First-principles data

Crystal & Symmetry & System & Functional & Remark & Result \\
\hline
Cr2Co & I4/mmm & - & r²SCAN & - & electronic density of states near the Fermi level (within about 0.2 eV) 0.654 states/eV per atom; avg. Fermi velocity v$_{F}$ 3.658 10⁵ m/s \\
Mg$_{2}$Ge & P-62m & - & rVV10 & - & electronic density of states near the Fermi level (within about 0.2 eV) 0.248 states/eV per atom \\
NbPtCu & P-6m2 & (11-20) surface, 10.8 Å slab & BEEF-vdW & - & electronic density of states near the Fermi level (within about 0.2 eV) 0.921 states/eV per atom \\
SrIrBN & P4/nmm & (1 0 0) surface, 16.9 Å slab & rMS-RPBEl & - & electronic density of states near the Fermi level (within about 0.2 eV) 0.478 states/eV per atom \\
Hf4CN3 & P4/mmm & (110) surface, 9.1 Å film & HSE06 & - & electronic density of states near the Fermi level (within about 0.2 eV) 0.205 states/eV per atom \\
ThIrAl & P-62m & - & r2SCAN+D3(BJ) & - & electronic density of states near the Fermi level (within about 0.2 eV) 0.526 states/eV per atom \\
B19 VPt & Pmma & - & r2SCAN+SOC & - & electronic density of states near the Fermi level (within about 0.2 eV) 0.960 states/eV per atom; avg. Fermi velocity v$_{F}$ 3.135 10⁵ m/s \\
Sc$_{3}$CuAl$_{2}$ & - & (101) thin film, film thickness ~12 Å, {310}-oriented with respect to the parent cubic axes & HSE06 & - & electronic density of states near the Fermi level (within about 0.2 eV) 0.386 states/eV per atom \\
TaSnS$_{4}$ & P2$_{1}$/m & two-dimensional (2D) nanosheet, 1L nanosheet & r2SCAN+D3(BJ) & doubtful & electronic density of states near the Fermi level (within about 0.2 eV) 0.218 states/eV per atom \\
TiCr$_{2}$ & - & (10-10) thin film, about 8 Å thick, with manganese in place of the outermost chromium & PBEsol & - & electronic density of states near the Fermi level (within about 0.2 eV) 1.125 states/eV per atom; spin polarization near the Fermi level 0.34 %; highest spin moment of any atom 2.214 Bohr magnetons \\
YScAgCu & P4mm & - & LDA & - & electronic density of states near the Fermi level (within about 0.2 eV) 0.762 states/eV per atom; avg. Fermi velocity v$_{F}$ 3.622 10⁵ m/s \\
Li & - & (0001) film, about 15 Å thick, with Mg for the outermost Li & LDA & - & electronic density of states near the Fermi level (within about 0.2 eV) 0.529 states/eV per atom \\
IrCo$_{5}$Al$_{6}$ & Cmmm & (0 1 0) surface, 18.2 Å slab & HISS & - & electronic density of states near the Fermi level (within about 0.2 eV) 0.174 states/eV per atom \\
SrPdIn & P-62m & (10-10) surface, 13.0 Å film & GAM & doubtful & electronic density of states near the Fermi level (within about 0.2 eV) 0.613 states/eV per atom \\
Zr$_{3}$S & I-4 & (1 1 0) surface, 15.2 Å slab & LDA & - & electronic density of states near the Fermi level (within about 0.2 eV) 0.934 states/eV per atom \\
TiPt & - & (110) thin film, about 8 Å thick, with palladium in place of the outermost platinum & HSE06 & - & electronic density of states near the Fermi level (within about 0.2 eV) 0.539 states/eV per atom \\